crystal	system	functional	remark	result
CH3CCH adsorbate on Mo(110)	-	r²SCAN+rVV10//rev-vdW-DF2	the same calculation in rev-vdW-DF2 missed its lab check on binding energies	harmonic free energy of adsorption at 10 Pa (200 °C) -3.05 eV; harmonic free energy of adsorption at 10 Pa (300 °C) -2.78 eV; harmonic free energy of adsorption at 10 Pa (400 °C) -2.51 eV
hydrogen-passivated Si0.5Ge0.5(100)-2×1 surface with a single H bonded to every dimer atom	etch step (*Ge)2(*SiH)GeH + NF2(g) → (*Ge)2(*SiH)Ge• + NHF2(g) (NF2• taking H), cell area 1.22 nm²	r²SCAN+rVV10	its k-points omit Γ, so the gap may be too wide; one random arrangement of the alloy	highest occupied level of the slab (before the step, relative to vacuum) -5.06 eV; lowest unoccupied level of the slab (before the step, relative to vacuum) -3.38 eV; highest occupied level of the slab (after the step, with any gaseous product gone, relative to vacuum) -4.98 eV